r2SCAN+U run on trigonal VAlNaF6 [No. 163] finished: minimum Al–F interatomic distance = 1.81 Å, minimum V–F interatomic distance = 2.09 Å, minimum Na–F interatomic distance = 2.32 Å
r2SCAN+rVV10 run on C10H14FN5O5 [P21] finished: per-atom electron population of the occupied C(2p) states = 2.3, centre of gravity of the occupied C 2p states with respect to the top of the valence band = -6.24 eV, per-atom electron population of the occupied H(1s) states = 0.6, centre of gravity of the occupied H 1s states with respect to the top of the valence band = -6.68 eV, per-atom electron population of the occupied O(2p) states = 4.7, centre of gravity of the occupied O 2p states with respect to the top of the valence band = -4.21 eV
r2SCAN run on NaErO2 [C2/c] finished: per-atom electron population of the occupied Er(5d) states = 1.3, centre of gravity of the occupied Er 5d states with respect to the top of the valence band = -1.84 eV, per-atom electron population of the occupied O(2p) states = 5.0, centre of gravity of the occupied O 2p states with respect to the top of the valence band = -1.22 eV
r2SCAN+U run on YMoF6 [R-3] finished: mean atomic volume = 17.9 A^3/atom
r2SCAN run on monoclinic CoFe2 [No. 12] finished: bulk resistivity times mean free path along the axis where the product is largest = 10.7 ×10⁻¹⁶ Ω m², degree of spin polarization of the current = 70 %
r2SCAN+U run on monoclinic Na2CrSiO7C [No. 11] finished: mean atomic volume = 12.2 A^3/atom
r2SCAN+rVV10 run on CaYCuTe3 [P21/m] finished: dE_g/dP = -46.6 meV/GPa, calculated hydrostatic deformation potential of the gap (dE_g/dlnV) = 1.93 eV, calculated derivative of the smallest direct gap with respect to ln V = 1.32 eV, B = 41.4 GPa
r2SCAN+rVV10 run on orthorhombic Bi5SnCa2 [No. 65] finished: DOS at the Fermi level = 0.51 per eV per atom